Simulation summary

compound & case & method & remark & result \\
\hline
HCl-modified H-Si(110) (originally one H on each top Si, 1.6 HCl/nm² added) & recoil ejection of Cl from the surface, kick along the outward normal to the Cl atom, which has 1 Cl-Si bond to the surface and is outermost, 1.25 nm² cell at 0 K, one trajectory after a recoil of 4.276 eV & r²SCAN molecular dynamics & - & angle of its flight from the normal (as the Cl2(SiH) comes clear) 40 degrees; kinetic energy of its lateral motion (as the Cl2(SiH) comes clear) 0.16 eV; kinetic energy of its rotation and vibration (as the Cl2(SiH) comes clear) 0.34 eV; kinetic energy of the slab (as the Cl2(SiH) comes clear) 0.25 eV; largest displacement in the slab (as the Cl2(SiH) comes clear) 0.29 Å \\
monoclinic-phase HfO$_{2}$ (-111), bare prior to replacing O with 2 F (3.1 per square nanometre) & recoil ejection of HfF from the surface, kick along the outward normal to the group HfF as a whole with ligands that it shared with its neighbours, which has 4 Hf-O, 2 Hf-F and 1 F-Hf bonds to the surface and whose Hf lies 1.78 Å below the highest atom, 1.31 nm² cell at 0 K, one trajectory after a recoil of 16.55 eV & r²SCAN molecular dynamics & may be off, as the trajectory didn't conserve energy well & angle of its flight from the normal (as the HfF2O comes clear) 54 degrees; kinetic energy of its lateral motion (as the HfF2O comes clear) 1.30 eV; kinetic energy of its rotation and vibration (as the HfF2O comes clear) 0.83 eV; kinetic energy of the slab (as the HfF2O comes clear) 2.34 eV; largest displacement in the slab (as the HfF2O comes clear) 0.93 Å \\